First-principles data

## RbBi₃O₄I₂ (space group Amm2, No. 38)
r²SCAN results
net magnetization: 0.0 μ_B/atom

## ScZrSn (space group P6₃/mmc, No. 194)
r²SCAN results
remark: the magnetic order is undecided
net magnetization: 0.2 μ_B/atom

## PdCu₆ (space group R3̄m, No. 166)
r2SCAN-L results
net magnetization: 0.0 μ_B/atom

## Mg₁₆Zn₇BeSe₁₆S₈ (space group Pm, No. 6)
r2SCANh results
net magnetization: 0.0 μ_B/atom

## Ca₃Cu₄ (space group Cmcm, No. 63)
r²SCAN results
net magnetization: 0.0 μ_B/atom

## Co₂Ga₃ (space group P3̄m1, No. 164)
r²SCAN results
remark: the magnetic order is undecided
net magnetization: 0.3 μ_B/atom

## La₄N₃F (space group R3̄m, No. 166)
r²SCAN results
net magnetization: 0.0 μ_B/atom

## NaAg₇Ga₈Se₈S₈ (space group P1, No. 1)
r2SCANh results
net magnetization: 0.0 μ_B/atom

## Pd₂S₃ (space group Pmmn, No. 59)
optB86b-vdW results
net magnetization: 0.0 μ_B/atom

## TlZnPO4 (space group P21)
r²SCAN results
net magnetization: 0.0 μ_B/atom

## LiAg₁₆Cu₇P₈S₃₂ (space group I4̄, No. 82)
r²SCAN results
net magnetization: 0.0 μ_B/atom

## SrSi2 (space group P-3m1)
r2SCAN+rVV10 results
net magnetization: 0.0 μ_B/atom

## Ta₂GaN (space group P6₃/mmc, No. 194)
GGA-PBEsol results
net magnetization: 0.0 μ_B/atom

## Ni₅Cu₄ (space group I4/mmm, No. 139)
r²SCAN results
remark: the magnetic order is undecided
net magnetization: 0.3 μ_B/atom

## La₂SnO₂S₃ (space group Pnma, No. 62)
r2SCAN+rVV10 results
net magnetization: 0.0 μ_B/atom

## Sr₂La₈Si₅CO₂₆ (space group P1, No. 1)
r²SCAN results
net magnetization: 0.0 μ_B/atom

## Sc₁₅Ta₁₆SbO₆₄ (space group C2, No. 5)
r²SCAN results
net magnetization: 0.0 μ_B/atom

## CaLa₂Se₄ (space group I4̄2d, No. 122)
r2SCAN+rVV10 results
net magnetization: 0.0 μ_B/atom

## GaSnO₂ (space group R3̄m, No. 166)
r²SCAN results
net magnetization: 0.0 μ_B/atom

## Tl2MgSnS4 (space group I-42m)
r²SCAN results
net magnetization: 0.0 μ_B/atom

## Ti2Nb2C3 (space group C2/m)
r²SCAN results
net magnetization: 0.0 μ_B/atom

## KCu₂NbS₄ (space group Ama2, No. 40)
r2SCANh results
net magnetization: 0.0 μ_B/atom

## Ra2Nb2O7 (space group Cmcm)
HSE results
net magnetization: 0.0 μ_B/atom

## TlSe-type In₀.₅Ga₀.₅Se
r2SCAN+rVV10 results
net magnetization: 0.0 μ_B/atom

## Hg₁₁Cd₁₂CoO₂₄ (space group C2/m, No. 12)
r²SCAN results
remark: the magnetic order is undecided
net magnetization: 0.1 μ_B/atom

## CaScNi (space group Cmcm, No. 63)
r²SCAN results
net magnetization: 0.0 μ_B/atom

## Bi₂GeS₄ (space group R3̄m, No. 166)
r2SCAN+rVV10 results
net magnetization: 0.0 μ_B/atom

## Hf₄BN₃ (space group Pm3̄m, No. 221)
r²SCAN results
net magnetization: 0.0 μ_B/atom

## Sc₁₂Ni₅Pb (space group Immm, No. 71)
r²SCAN results
remark: the magnetic order is undecided
net magnetization: 0.0 μ_B/atom

## Mg₈Au₆Zn (space group R3̄, No. 148)
r²SCAN results
net magnetization: 0.0 μ_B/atom

## PdTe (space group P42/m)
r2SCAN+rVV10 results
net magnetization: 0.0 μ_B/atom

## LaCoGe₃ (space group I4mm, No. 107)
r2SCAN+rVV10 results
net magnetization: 0.0 μ_B/atom